## amorphous InGaZnO4 of low density (5.53 g/cm³), Ga atom (bonded to 4 O; 3.88 Å from the defect) at an O vacancy holding two H (charge +2; as one H on metal and a hydroxyl; the missing O was bonded to 1 In and 2 Ga; nearest metals Ga at 1.7 Å, In at 2.2 Å, Ga at 2.5 Å, Zn at 3.0 Å and Ga at 3.5 Å)
HSE06 on r2SCAN geometries results
remark: such values missed their lab check; a learned potential made the glass
quadrupole coupling C_Q of ⁷¹Ga: -10.7 MHz